First-principles data

We ran r²SCAN on a neutral Ni monovacancy (VNi) in orthorhombic TaNiGe (space group Pnma, no. 62) (Ni-rich growth conditions) and found that its defect formation energy is 1.06 eV.
We ran r²SCAN on a neutral In monovacancy (VIn) in monoclinic BaIn2O4 (space group P21/c, no. 14) (Wyckoff 4e, x = 0.44, y = 0.25, z = 0.45, indium-rich growth conditions) and found that its defect formation energy is 6.49 eV.